Calculated properties

Within DFT (r2SCAN), O at the C position in TaMoC2 [P-6m2] (substituted fraction x = 1/24) is found to have a substitution energy of -3.94 eV.
ordered SnSe0.75S1.25 [Cm] was studied in PBE+D3(BJ), where its lattice constant a equals 12.90 Å, its lattice constant b equals 7.456 Å, its lattice constant c equals 5.890 Å, its density equals 5.113 g/cm³, its mean distance to the nearest neighbour equals 2.620 Å and its β of the conventional cell equals 90.35 °.
Within PBE+SOC, Ru3Ir [Pm-3m] is found to have a density of states within about 0.4 eV of the Fermi level of 1.039 states/eV per atom.
Within DFT (PBE), Cu at the Ni position in EuNi2As2 [I4/mmm] (Cu doping level: 25%) (remark: doubtful) is found to have a density of states within about 0.4 eV of the Fermi level of 1.003 states/eV per atom and a spin polarisation near the Fermi level of 55.20 %.
Within DFT (PBE), Mg at the Li position (site 1 of 2) in Li2AgF4 [C2/c] (Mg doping level: 25%) is found to have a lattice constant a of 11.58 Å, a lattice constant b of 6.028 Å, a lattice constant c of 5.129 Å, a mean distance from the doped site to its 6 nearest neighbours of 2.003 Å and a change in volume per atom of 5.091 %.
A 2D sheet of SnSSe [P2/m] (1 layer thick) was studied in PBE0, where its theoretical smallest direct gap equals 2.376 eV.
ZrTi2N3 [Immm] was studied in PET-OMat-S (machine-learned potential), where its bulk modulus equals 247 GPa.
A neutral S antisite on the Mo site (next to 6 Se) in MoSeS [P-3m1] (simulation box of 36 atoms) was studied in GFN1-xTB (tight binding) (remark: doubtful: it relaxed to a cell whose proportions differ from the given one's by over 8%), where its theoretical gap between filled and empty levels equals 0.000 eV.
Within r2SCAN+D3(BJ), a 2D sheet of ordered InSe0.5S0.5 [P6_3mc] (1 layer thick) (remark: doubtful) is found to have an ionization potential of 6.52 eV.
Within DFT (PBEsol), MgHgZn4O6 [Cm] is found to have a volume of 12.7 Å³/atom.
Within PET-OMAD-S (machine-learned potential), the (0 1 0) surface of Pt2AuAg [C2/m] (slab thickness = 8.4 Å) is found to have a surface energy of 1.74 J/m2.
Within rev-vdW-DF2, In substituting for Pb in PbSnS3 [R3m] (under +0.8% of biaxial strain in the (0001) plane (on the ordered crystal's own axes), 14.3% In) is found to have a density of states within about 0.4 eV of the Fermi level of 0.217 states/eV per atom.